At the DFT-PBEsol level, Sc₅MgIn₃ in P6₃/mcm, #193 shows a bulk modulus B of 70 GPa.

At the r2SCAN+rVV10 level, MgIr2 in Cmcm shows a ρ_calc of 15.55 g/cm³, a decomposition energy (negative if stable) of 190 meV/atom, a cohesive energy per atom of 5.77 eV atom⁻¹ and a density of states at the Fermi energy of 0.95 per eV per atom.

At the DFT-HSE06 level, defect chalcopyrite ZnGa2S4 in I-4 shows a low-frequency dielectric constant of 8.3.

At the HSE06, on the structure from r2SCAN, of the electrons alone, at long wavelengths level, BaMnTeO₆ in P312, #149 shows a refractive index anisotropy (Δn) of 0.285 and an index of refraction (n) of 1.949.